Calculated properties

matlockite-type CaHCl was studied in HISS, where its calculated max. energy gap near EF equals 5.569 eV and its calculated E_LUMO − E_HOMO equals 5.569 eV.
Within r²SCAN, Sb substituting for Te (site 1 of 2) in BaIn2Te4 [Cccm] (1 in 16) is found to have a calculated max. energy gap near EF of 0.505 eV and a calculated E_LUMO − E_HOMO of 0.505 eV.